Simulation summary

Within r2SCAN+rVV10//rev-vdW-DF2, the dissociation of adsorbed SiI3OCH(CH3)2 into adsorbed SiI2OCH(CH3)2 and adsorbed I on the Si-terminated (021) surface of C49-TiSi2 (indexed with a < c < b) (remark: the same calculation in rev-vdW-DF2 missed its lab check) is found to have an activation barrier relative to the adsorbed reactant of 0.08 eV and an E_TS − E(gas-phase reactant) of -0.62 eV.